First-principles data

According to DFT (PBEsol), ordered AgInTe0.5Se1.5 (space group No. 5) has a cell volume per atom of 28.6 Å³/atom.

At the DFT (PBEsol) level, FeAs2 (space group I4/mcm) (remark: without LO-TO splitting) shows an ω_max(Γ) of 248 cm-1.